B2 AgSc was studied in DFT (PBEsol), where its electronic DOS in a window of about ±0.2 eV centered on the Fermi energy equals 0.833 states/eV per atom and its mean carrier speed at the Fermi energy equals 4.472 10⁵ m/s.
B2 ScZn was studied in rSCAN, where its electronic DOS in a window of about ±0.2 eV centered on the Fermi energy equals 0.741 states/eV per atom and its mean carrier speed at the Fermi energy equals 4.295 10⁵ m/s.